Simulation summary

compound; case; theory; remark; result
lone Mo adatom on the In-alloyed Co(0001) surface, with In in 25% of top-layer sites; -; RPBE; the added element's arrangement is assumed; "distance to the nearest Co atom (at the easiest hop's saddle) 2.11 Å; height above the clean surface's outermost atom (at the easiest hop's saddle) 0.80 Å; Bader charge (at the easiest hop's saddle) 0.25 e; magnitude of its Hirshfeld spin moment (at the easiest hop's saddle) 1.44 μB"
amorphous In-Zn oxide (In:Zn = 1:5); "interstitial H (charge 0; as H on metal; nearest metals Zn at 1.7 Å, Zn at 1.7 Å, Zn at 2.4 Å, Zn at 2.5 Å and Zn at 2.9 Å)"; HSE06 on r2SCAN geometries; "not checked against measurements; a learned potential made the glass; the structure isn't a minimum in HSE06; this form is never the stable one in HSE06"; "standard deviation of the whole ESR pattern from In, Ga and H hyperfine splittings 14.6 mT; standard deviation of the whole ESR pattern from In, Ga and H hyperfine splittings (without the nucleus that adds most) 4.7 mT; participation ratio of the spin (as a share of a cell of about 150 atoms) 0.054"
the reaction Mo(PF3)2* → Mo(PF3)* + PF3* on Mo(110); -; rev-vdW-DF2; "this method missed its lab check; only an estimate, as no saddle converged"; activation barrier from the adsorbed reactant 0.41 eV
breaking of the Ge-Si bond in a cluster model of SiGe, Ge(SiH3)(OH)2-SiH3, on reaction with HF2⁻ in the aqueous phase; no further explicit waters, etchant at 1 mol/L, associative path; LC-ωPBE-D3(BJ)/SMD//B3LYP-D4; "this method missed its lab check; with so few waters the separated reactants lie too high, so the etchant seems too reactive"; "Gibbs energy of the reactant complex relative to the separated reactants (25 °C) 8.5 kJ/mol; Gibbs energy of the first transition state relative to the separated reactants (Ge-F forms, 25 °C) 54.0 kJ/mol; Gibbs energy of the first intermediate relative to the separated reactants (adduct, 25 °C) 29.8 kJ/mol; Gibbs energy of the second transition state relative to the separated reactants (Ge-Si breaks, 25 °C) 136.6 kJ/mol; Gibbs energy of the second intermediate relative to the separated reactants (with the bond broken and a new group on the center, 25 °C) 127.8 kJ/mol; Gibbs energy of the third transition state relative to the separated reactants (2 H transfers, 25 °C) 124.4 kJ/mol"
amorphous SiO2 film surface with an areal OH density of 4.1/nm²; "reaction Ru(C6H6)(chd) → Ru(C6H6)* + chd (with further changes of bonds; Ru(C6H6)(chd) = (benzene)(1,3-cyclohexadiene)ruthenium), 1.45 nm² cell"; r2SCAN+rVV10; "one patch of a glass that a learned potential made; other bonds change too; the slab has a lower form"; length of the new Ru-O bond in the product 2.00 Å
gas-phase reaction Zr(NHMe)4 → ZrH(NHMe)3 + HN=CH2; -; transition-state theory on CCSD(T)//ωB97M-V; "not checked against measurements; the saddle lies below the separated products"; "log10 of the high-pressure rate constant in s⁻¹ (200 °C) -6.4; log10 of the high-pressure rate constant in s⁻¹ (300 °C) -3.1; log10 of the high-pressure rate constant in s⁻¹ (400 °C) -0.7"
pair of neutral Rb and Nb atoms in vacuum; lowest electronic state found, head-on collision, by centre-of-mass energy; scalar-relativistic LDA; not checked against measurements; "distance of closest approach (at 1 eV) 2.137 Å; distance of closest approach (at 3 eV) 1.950 Å; distance of closest approach (at 10 eV) 1.709 Å; distance of closest approach (at 30 eV) 1.456 Å; distance of closest approach (at 100 eV) 1.163 Å; distance of closest approach (at 300 eV) 0.902 Å"
interstitial H near the interface of Al2O3 on GaN(0001); 0.8 Å into the GaN from interface 2, the N face, (000-1), of GaN against Al2O3, bonded to 1 N at charge +1, bonded to 3 Al at charge -1, Fermi level at the VBM of GaN, against H2 molecules; r²SCAN; "one site in one model; the H stays a proton, with its electrons on the stack's own atoms; not checked against measurements"; formation energy (charge 0) 2.50 eV
free-standing (100) slab of monoclinic (P21/c) ZrO2 with 6 cation layers; with 2 HCl taken up on each face per 28 Å² cell; one-shot HSE06 on r2SCAN+rVV10 orbitals and geometries; "this method missed its lab check; sensitive to the arrangement of H; the k-mesh can miss a band edge"; ionisation energy (from the bulk band edge, mean of both faces) 9.38 eV
[VOF(OH)(H2O)3]+ (solvent: water); octahedral, singlet; ωB97M-V/SMD//B3LYP-D4 with 12 explicit outer waters; -; total intrinsic atomic orbital charge on the outer waters 0.50 e
SiH2Cl2(ads) → SiH2Cl(ads) + Cl(ads) on C54 TiSi2(111) (Si termination, N(CH3)2 precoverage 3.7 nm⁻²); 1.36 nm² cell; RPBE//rev-vdW-DF2; "an adsorbed state may be short-lived; it may split as it lands; the layer rearranges into a higher form than its reference, and a lower one may exist; the reactant is unbound in this method, so this means little"; activation barrier from the adsorbed reactant 1.81 eV
Ge_Ir in IrSi(011) (Si-terminated, site depth 3.5 Å); axes b < a < c; RPBE on rescaled rev-vdW-DF2 geometries; "the same calculation in rev-vdW-DF2 missed its lab check on pure metals; a whole plane shifted sideways, so it may depend on the slab's size"; substitution energy (Ge taken from solid Ge, Ir returned to solid Ir) 1.88 eV
SiHF3(ads) on NbSi2(10-12) with Si termination; -; optB88-vdW//rev-vdW-DF2; "the same calculation in rev-vdW-DF2 missed its lab check on binding energies; some starts fell apart, so it may be short-lived"; "harmonic free energy of adsorption at 10 Pa (200 °C) 0.79 eV; harmonic free energy of adsorption at 10 Pa (300 °C) 1.01 eV; harmonic free energy of adsorption at 10 Pa (400 °C) 1.22 eV"
cyclo[CH2CH2CH2CH2CH2CH] adsorbed on Ru(0001); -; optB88-vdW//rev-vdW-DF2; the same calculation in rev-vdW-DF2 missed its lab check; formation energy (against CH4(g) and H2(g)) 3.64 eV
chlorinated monoclinic HfO2(-111), with 9.2 Cl per nm²; reaction Hf* + 4 Cl* + 2 THF(g) → Hf vacancy + HfCl4(THF)2(g) at a top Hf atom (originally bonded to 4 O and 3 Cl), 1.31 nm² cell; r2SCAN+rVV10; "not checked against measurements; includes the strain of a crowded layer; may include a rearrangement of the surface"; overall reaction energy per atom removed -0.43 eV
gas-phase dissociative electron attachment e⁻ + tBu-amd → (CH3)2CNC(CH3)NC(CH3)3⁻ + CH3; parent molecule: the neutral radical of the N,N'-di-tert-butylacetamidinato ligand; PBE0-D3(BJ)//ωB97X-D3(BJ); not checked against measurements; thermochemical threshold energy at 0 K 0.91 eV
Si4O5N2 with an amorphous structure; one H2O molecule; PBE0-D3(BJ) on r2SCAN+rVV10 geometries; "not checked against measurements; a learned potential made the glass; for the intact gas, which may also react with the glass; in some cells a lower path may be missing, or the top is approximate, as no saddle converged"; "barrier to permeation (highest point of the easiest path through the glass, relative to the free gas, median over 5 cells) 0.78 eV; barrier to diffusion (highest point of the easiest path through the glass, relative to the lowest site, median over 5 cells) 1.36 eV"
the aqueous cleavage of the Si-Si bond of Si(GeH3)2(OH)-SiH3 (a cluster model of SiGe) by HF2⁻; 3 further explicit waters, etchant at 1 mol/L, associative path; r2SCAN-D4/SMD//B3LYP-D4; this method missed its lab check; "Gibbs energy barrier at 25 °C (largest rise from the reactants or any minimum reached first) 75.3 kJ/mol; log10 of the Eyring rate per bond in s⁻¹ (25 °C, 1 mol/L of etchant) -0.4"
F⁻-mediated splitting of YCl2(H2O)-OY(OH)2(H2O) (Y2O3 model cluster) at its Y–O bond under aqueous conditions; 3 further explicit waters, etchant at 1 mol/L, an alternative to the lowest path found, a path on which the metal first binds the new group; PBE0-D3(BJ)/SMD//B3LYP-D4; "this method missed its lab check; the metal has fewer neighbors than in many solids, so may react far more easily than its film; the metal may hold too few waters; ωB97M-V's barriers on metals are below measured ones; forms with a further bridge, which can be much lower, were left out"; Gibbs energy barrier at 25 °C (largest rise from the reactants or any minimum reached first) 43.2 kJ/mol
chlorine interstitial defect in a-In-Ga-O, In/Ga = 1/1; at a site where it rests at charge -1 as a chloride ion, with Cl bonded to In at 2.47 Å, In at 2.80 Å, Fermi level at the conduction band minimum, against ½Cl2; HISS; "a learned potential made the glass; not checked against measurements; one site in one model; includes a lasting rearrangement of the glass"; formation energy (charge -1) -0.61 eV
amorphous In-Ga-Zn-O (In:Ga:Zn = 1:4:1); "O atom (neighbours Ga at 1.78 Å (which has 3 O), Zn at 1.90 Å (4 O), In at 2.24 Å (6 O); 3.06 Å from the defect) at an O vacancy (charge +1; the missing O was bonded to 1 In, 1 Ga and 1 Zn; nearest metals Ga at 1.7 Å, In at 2.0 Å, Zn at 2.5 Å, Ga at 3.2 Å and Ga at 3.5 Å)"; HSE06 on r2SCAN geometries; "not checked against measurements; a learned potential made the glass; this form is never the stable one in HSE06"; "isotropic ¹⁷O hyperfine coupling -20.1 MHz; principal ¹⁷O hyperfine value (smallest in size) -6.3 MHz; principal ¹⁷O hyperfine value (middle in size) -6.9 MHz; principal ¹⁷O hyperfine value (largest in size) -47.1 MHz"
Cu in place of one Mo atom 0.6 Å below the Si-terminated Mo3Si(110) surface; -; BEEF-vdW on rescaled rev-vdW-DF2 geometries; the same calculation in rev-vdW-DF2 missed its lab check on pure metals; "substitution energy (Cu taken from solid Cu, Mo returned to solid Mo) 0.83 eV; segregation energy (from the like site 4.1 Å deep, negative if this site is favored) -0.92 eV"
near-interfacial V_O in an amorphous HfO2/InGa3Zn2O8 bilayer, both layers amorphous; 0.7 Å into the amorphous InGa3Zn2O8 from interface 1; r²SCAN; "one site in one model; shallow levels aren't counted; a nearby site is lower; a lower state of another sort isn't counted; a lower structure may be missing"; stable charge across the gap of amorphous InGa3Zn2O8 2 e
GaN(0001), with three F for every four top Ga atoms; reaction Ga* + F* + Hhfac(g) → Ga(hfac)* + HF(g) at a top Ga atom (originally bonded to 3 N and 3 F), 1.40 nm² cell; r2SCAN+rVV10; "not checked against measurements; the polar slab has an unscreened field"; reaction energy of the ligand's uptake -1.41 eV